Simulation summary

When Rb2PdF2I2 [Pmm2] is calculated with r2SCAN, the average electron effective mass is 0.86 m0.
We ran r2SCAN on Ba2SnO4 [Pbam] and found that its average electron effective mass is 0.40 m0.
When CaInO2I [C2/m] is calculated with r2SCAN+D3(BJ)-ATM, the average electron effective mass is 0.34 m0.
When CuInGa4Te8 [P-42m] is calculated with SG4 (remark: doubtful: the gap is so narrow that the bands may be inverted), the average electron effective mass is 0.13 m0.
When CaLaZnNbO6 [P1] is calculated with PBEsol (remark: doubtful), the average electron effective mass is 1.50 m0.
We ran HSE06 on BeHg3S2Se2 [Fmm2] and found that its average electron effective mass is 0.10 m0.
When Cu4Hg2SiGeS8 [Pm] is calculated with r2SCAN+rVV10, the average electron effective mass is 0.14 m0.
When InGaTe2S [Cm] is calculated with r2SCAN+rVV10, the average electron effective mass is 0.17 m0.
When BaBi2S4 [Cmcm] is calculated with r2SCAN, the average electron effective mass is 0.28 m0.
When BaLa2SnO6 [R3] is calculated with PBEsol, the average electron effective mass is 0.52 m0.
When La3YPd4O10 [Pm] is calculated with r2SCAN, the average electron effective mass is 1.32 m0.
When YLuTaAsO8 [I-4m2] is calculated with PBEsol, the average electron effective mass is 0.53 m0.
When ScGaAlN3 [Imm2] is calculated with LDA, the average electron effective mass is 0.49 m0.
We ran r2SCAN+D3(BJ)-ATM on TiIrCdAl [F-43m] and found that its average electron effective mass is 1.63 m0.
When Al7P2As3Sb2 [R3m] is calculated with r2SCAN, the average electron effective mass is 0.35 m0.
We ran r2SCAN on Cs2SrCdCl6 [Fm-3m] and found that its average electron effective mass is 0.43 m0.
We ran r2SCAN on ScInCl4Br2 [C2] and found that its average electron effective mass is 1.25 m0.
We ran HISS on In2GaAl2N5 [R3m] and found that its average electron effective mass is 0.24 m0.
When Y2O2IBr [C2/m] is calculated with rVV10, the average electron effective mass is 1.11 m0.
We ran LDA on CdAl4Sb4Te [R3m] (remark: doubtful) and found that its average electron effective mass is 0.32 m0.
When Pb2CdS2Se [P3m1] is calculated with LDA (remark: doubtful), the average electron effective mass is 0.24 m0.
When InAlS3 [R32] is calculated with r2SCAN, the average electron effective mass is 0.16 m0.
We ran r2SCAN on NaAlTe2 [I-42d] and found that its average electron effective mass is 0.23 m0.
We ran PBEsol on K2NaLiTeSe [I212121] and found that its average electron effective mass is 0.24 m0.